According to DFT-r2SCAN, intermetallic La12Co6In in Im-3, #204 has a Curie Weiss temperature of 199 K.
At the r²SCAN+U level, CrZrNbO6 in P42nm shows a Curie Weiss temperature of -8.8 K.
According to r²SCAN+U, the nickel palladium oxide NiPdO3 in R-3, #148 has a Curie Weiss temperature of -19 K.
According to r²SCAN+U, the barium manganese tin fluoride BaMnSnF6 in P3, #143 has a Curie Weiss temperature of -2.0 K.